Computed values

formula; space group; case; functional; remark; result
Al2WO5; P-1; -; r²SCAN; -; mean atomic volume 10 Å³ per atom
Ti₂CoY₂N₅; C2/m; -; r²SCAN; -; "maximum magnetic moment on an individual atom 1.77 μB; volume magnetization μ_0M 0.00 T; abs(P(E_F)) 0.00 %; energy by which FM order is favored over the best competing order -6 meV per magnetic atom"
YFeGeSi; Cmcm; (061) surface; r²SCAN; -; work function 4.0 eV
Mn4PtAl2B4O12; I-42m; (110) surface; r²SCAN+U; may be polar; γ_surf 1.2 J/m2
CuBa₅C₂O₂; C2/m; -; r²SCAN; the magnetic order is undecided; net magnetization 0.0 μ_B/atom
Mn₃Ti₂Zr₃; P6/mmm; -; r²SCAN; -; E_form -0.1 eV/atom
Zn₁₁Lu; Pm3̄m; -; r²SCAN, Reuss's bound at 300 K; -; r2SCAN-calculated K_Reuss at 300 K 87.0 GPa
Fe2Pd4SeS3; Cm; -; r²SCAN; -; "crystallographic density D_x 7.67 g cm⁻³; crystal binding energy relative to isolated atoms 4.01 eV/atom; DOS at the Fermi level 0.239 per eV per atom"